Within r2SCAN+rVV10, monoclinic (P21/c) HfO2 with Sr on 3.12% of the cation sites and compensating vacancies on 1.56% of the O sites (clamped to the polar phase's (001) plane at +2% biaxial strain, in its own lowest orientation, one quasi-random Hf31SrO63 cell) is found to have an effective coordination number of Sr of 5.7, a mean bond length of Sr of 2.383 Å, an effective coordination number of Hf of 6.6, a mean bond length of Hf of 2.121 Å, an effective coordination number of O of 3.4 and a mean bond length of O of 2.125 Å. Within r2SCAN+rVV10, monoclinic (P21/c) Hf0.5Zr0.5O2 with Sr on 3.12% of the cation sites and compensating vacancies on 1.56% of the O sites (clamped to the polar phase's (111) plane at +1% biaxial strain, in its own lowest orientation, one quasi-random Zr16Hf15SrO63 cell) is found to have an effective coordination number of Sr of 5.8, a mean bond length of Sr of 2.413 Å, an effective coordination number of Hf of 6.6, a mean bond length of Hf of 2.118 Å, an effective coordination number of Zr of 6.5 and a mean bond length of Zr of 2.131 Å. Within r2SCAN+rVV10, Sr-doped tetragonal ZrO2 (P42/nmc, 6.25% cation substitution, 3.12% of O sites vacant for charge compensation) with dopants sequentially filling adjacent cation planes perpendicular to the b axis of the polar phase (Zr30Sr2O62 supercell, zero stress) is found to have an effective coordination number of Sr of 7.4, a mean bond length of Sr of 2.487 Å, an effective coordination number of Zr of 6.7, a mean bond length of Zr of 2.153 Å, an effective coordination number of O of 3.4 and a mean bond length of O of 2.160 Å. the polar Pca2₁ phase of ZrO2 with 3.12 cat.% Sr and compensating vacancies on 1.56% of O sites ((111) film, -2% biaxial strain, one Zr31SrO63 SQS) was studied in r2SCAN+rVV10, where its effective coordination number of Sr equals 6.3, its mean bond length of Sr equals 2.430 Å, its effective coordination number of Zr equals 6.7, its mean bond length of Zr equals 2.130 Å, its effective coordination number of O equals 3.4 and its mean bond length of O equals 2.131 Å.